{"formula": "beta-Ti3Au", "case": "vanadium dopant on an Au site, 1 in 8", "xc": "AM05", "remark": "doubtful: it includes the strain energy of another functional's geometry", "substitution energy [eV]": 2.12}
{"formula": "(010) Ga2BP3 surface", "sg": "#8", "case": "16.3 Å film", "xc": "mBEEF", "ionization energy [eV]": 5.60}
{"formula": "HfIrCoIn", "sg": "#216", "xc": "SevenNet-l3i5 (machine-learned potential)", "longitudinal speed of sound in a polycrystal [km/s]": 3.942, "transverse speed of sound in a polycrystal [km/s]": 1.402, "elastic Debye temperature [K]": 186.5}
{"formula": "(11-20) Sn2AsTe surface", "sg": "#160", "case": "6.1 Å film", "xc": "r2SCAN", "work function [eV]": 4.75}